formula; case; method; remark; Bader charge of the Sc atom [e]; overall QTAIM (Bader) charge of the ligands [e]; outward shift of the Sc atom [Å]; shortest scandium–surface bond length [Å]; Nb(Sc–surface), remaining
fivefold site on the (100) surface of ScF₃; top Sc atom (originally bonded to 5 F) carrying 2 C2H5 (the surface has 2 F fewer), 1.62 nm² surface cell; r²SCAN+rVV10; includes a rearrangement of the surface; 2.14; -1.06; 0.03; 2.02; 4